Computed values

Cd3AsCl2Br (Pm, #6), neutral chlorine self-interstitial (Cl_{i}), 28-atom host supercell / r2SCAN / net spin magnetic moment per cell 1 μB / largest single-site spin moment (m_max) 0.257 μB
CsSrF3 (P4/mbm), neutral F vacancy (4-fold site), 40-atom cell / r²SCAN+D3(BJ) / net spin magnetic moment per cell 1 μB / largest single-site spin moment (m_max) 0.029 μB
SnAl4O7 (Pmn21), P substituting for O (site 4 of 4), 1 in 28 / AM05 / net spin magnetic moment per cell 1 μB / largest single-site spin moment (m_max) 0.667 μB
elpasolite-type K2LiFeF6, neutral fluorine self-interstitial (F_{i}), 30-atom host supercell / r2SCAN / net spin magnetic moment per cell 14 μB / largest single-site spin moment (m_max) 4.130 μB
chalcopyrite ZnSiAs2, niobium incorporated on the zinc sublattice (NbZn), substituted fraction x = 1/10 / PBEsol / net spin magnetic moment per cell 1 μB / largest single-site spin moment (m_max) 0.531 μB
LiFePO4 (Cmcm), Cu substituting for Fe, 1 in 4 / rMS-RPBEl / net spin magnetic moment per cell 13 μB / largest single-site spin moment (m_max) 3.776 μB
Na3InCl6 (R-3, #148), selenium incorporated on the chlorine sublattice (SeCl), substituted fraction x = 1/18 / rMS-RPBEl / net spin magnetic moment per cell 1 μB / largest single-site spin moment (m_max) 0.536 μB
orthorhombic BaSi2 (Pnma, #62), copper incorporated on the silicon sublattice (CuSi) (site 2 of 3), substituted fraction x = 1/16 / r2SCAN (remark: doubtful) / net spin magnetic moment per cell 0.424 μB / largest single-site spin moment (m_max) 0.032 μB
WIr2Co (Amm2), In substituting for Ir (site 3 of 3), 1 in 16 / r2SCAN (remark: doubtful) / net spin magnetic moment per cell 8.787 μB
wurtzite MgTe (P63mc), As substituting for Mg, 1 in 18 / PBEsol / net spin magnetic moment per cell 1 μB / largest single-site spin moment (m_max) 0.422 μB
VPt3S2Se6, rhodium incorporated on the platinum sublattice (Rh_{Pt}) (site 3 of 3) in a sheet, 16.7% Rh doping / PBEsol / net spin magnetic moment per cell 1 μB / largest single-site spin moment (m_max) 0.712 μB
chalcopyrite ZnSnAs2 (I-42d, #122), manganese incorporated on the zinc sublattice (MnZn), substituted fraction x = 1/8 / WC / net spin magnetic moment per cell 4.926 μB / largest single-site spin moment (m_max) 4.222 μB
Ti2FeAl3 (P63/mmc, #194), neutral aluminum monovacancy (VAl), 36-atom host supercell / SOGGA (remark: doubtful) / net spin magnetic moment per cell 0.083 μB / largest single-site spin moment (m_max) 1.717 μB
VMo2CrO6 (R3, #146), neutral vanadium monovacancy (v_{V}), 40-atom host supercell / r²SCAN-L (remark: doubtful) / net spin magnetic moment per cell 3 μB / largest single-site spin moment (m_max) 2.479 μB
BaTiAs2O8 (C2/m, #12), silicon incorporated on the arsenic sublattice (SiAs), substituted fraction x = 1/8 / r2SCAN / net spin magnetic moment per cell 1 μB / largest single-site spin moment (m_max) 0.589 μB
CdIn4P4S (R3m, #160), germanium incorporated on the indium sublattice (GeIn) (site 4 of 4), substituted fraction x = 1/16 / MS1 (remark: doubtful: the moment doesn't fit the electron count, so bands are partly filled on this k-mesh) / net spin magnetic moment per cell 0.691 μB / largest single-site spin moment (m_max) 0.092 μB
2H-SnS2, lithium incorporated on the tin sublattice (LiSn), substituted fraction x = 1/9 / rVV10 / net spin magnetic moment per cell 0.925 μB / largest single-site spin moment (m_max) 0.113 μB
Pb3O4 (Pbam, #55), boron incorporated on the oxygen sublattice (BO) (4-fold site), substituted fraction x = 1/16 / LDA (remark: doubtful: it relaxed to a cell whose proportions differ from the given one's by over 8%) / net spin magnetic moment per cell 0.956 μB / largest single-site spin moment (m_max) 0.502 μB
LaPtSbO6 (P312), neutral Pt vacancy, 54-atom cell / r2SCAN / net spin magnetic moment per cell 4 μB / largest single-site spin moment (m_max) 0.346 μB
laitakarite (Bi4Se3), beryllium incorporated on the bismuth sublattice (BeBi) (3-fold site), substituted fraction x = 1/16 / r²SCAN+D3(BJ) (remark: doubtful: the moment doesn't fit the electron count, so bands are partly filled on this k-mesh) / net spin magnetic moment per cell 0.556 μB / largest single-site spin moment (m_max) 0.046 μB
Ba2MgF6 (P-3m1, #164), oxygen incorporated on the fluorine sublattice (OF), substituted fraction x = 1/18 / TASK / net spin magnetic moment per cell 0.998 μB / largest single-site spin moment (m_max) 0.778 μB
chalcopyrite AgAlS2, tungsten incorporated on the aluminum sublattice (WAl), substituted fraction x = 1/10 / MS0 / net spin magnetic moment per cell 0.998 μB / largest single-site spin moment (m_max) 0.644 μB
In7P6Sb (Cm, #8), lead incorporated on the indium sublattice (PbIn) (site 5 of 7), substituted fraction x = 1/21 / HSE06 (remark: doubtful) / net spin magnetic moment per cell 0.500 μB / largest single-site spin moment (m_max) 0.083 μB
CdAl4As4S (R3m, #160), zinc incorporated on the aluminum sublattice (ZnAl) (site 3 of 4), substituted fraction x = 1/16 / r2SCAN (remark: doubtful: the moment doesn't fit the electron count, so bands are partly filled on this k-mesh) / net spin magnetic moment per cell 0.556 μB / largest single-site spin moment (m_max) 0.088 μB
ScGa3Al2N6 (R3, #146), carbon incorporated on the nitrogen sublattice (CN) (site 2 of 4), substituted fraction x = 1/24 / r2SCAN / net spin magnetic moment per cell 1 μB / largest single-site spin moment (m_max) 0.387 μB
CdZn7S7Se (P3m1, #156), phosphorus incorporated on the selenium sublattice (PSe), substituted fraction x = 1/4 / SOGGA (remark: doubtful: the moment doesn't fit the electron count, so bands are partly filled on this k-mesh) / net spin magnetic moment per cell 0.556 μB / largest single-site spin moment (m_max) 0.131 μB
W2SSe3 (Pmm2, #25), antimony incorporated on the selenium sublattice (SbSe) (site 1 of 3), substituted fraction x = 1/12 / LDA (remark: doubtful) / net spin magnetic moment per cell 0.010 μB / largest single-site spin moment (m_max) 0.002 μB
NaTaO3 (Cmcm), neutral O vacancy (site 3 of 3), 40-atom cell / WC (remark: doubtful: the moment doesn't fit the electron count, so bands are partly filled on this k-mesh) / net spin magnetic moment per cell 1.291 μB / largest single-site spin moment (m_max) 0.295 μB
SiO2 (Pmma, #51), neutral silicon monovacancy (VSi) (site 1 of 2), 36-atom host supercell / PBEsol+SOC / net spin magnetic moment per cell 3.999 μB / largest single-site spin moment (m_max) 0.752 μB / maximum absolute local orbital moment 0.010 μB
MgZn2S3 (P63mc), Cl substituting for S (next to 3 Mg and 1 Zn), 16.7% Cl / PBEsol (remark: doubtful: the k-mesh, or the interpolation on it, may be too coarse) / net spin magnetic moment per cell 0.225 μB / largest single-site spin moment (m_max) 0.041 μB
TiI2O7 (Cmc21, #36), neutral iodine self-interstitial (I_{i}), 40-atom host supercell / LDA (remark: doubtful) / net spin magnetic moment per cell 0.000 μB / largest single-site spin moment (m_max) 0.000 μB
FrAg3S2 (P-3m1), neutral Ag interstitial, 36-atom cell / PBEsol (remark: doubtful: the moment doesn't fit the electron count, so bands are partly filled on this k-mesh) / net spin magnetic moment per cell 0.555 μB / largest single-site spin moment (m_max) 0.103 μB